| Compound | Symmetry | Theory | Remark | Top optical phonon [cm-1] |
|---|---|---|---|---|
| Ga₅P₃As₂ | No. 44 | GFN1-xTB (tight binding) | without LO-TO splitting | 331 |
| Ca₂Mg₂SiGe | No. 26 | r2SCAN meta-GGA | without LO-TO splitting | 290 |